First-principles data

SevenNet-0 (machine-learned potential) predicts that Cs2H2SeSO8 (space group Pc) has an energy of formation of -1.39 eV per atom.
PBE+D3(BJ) predicts that ZrSnS2Se2 (space group P2/m) has an energy of formation of -0.92 eV per atom.
PBE gives rock-salt BaO (remark: doubtful: it includes the strain energy of another functional's geometry) an energy of formation of -2.50 eV per atom. In experiments on it, the formation enthalpy is -553.5 kJ/mol (NaCl type, 298 K).
LAK gives AgInAsCl (space group P3m1) (remark: doubtful: it includes the strain energy of another functional's geometry) an energy of formation of -0.61 eV per atom.